Simulation summary

Crystal, Symmetry, Method, Remark, Energy of mixing from HfTiN2 and HfMoN2 in the P-6m2 structure [meV/atom]
Hf3Ti2MoN6, "P-62m, No. 189", GGA-PBEsol, doubtful: it includes the strain energy of another functional's geometry, -42.07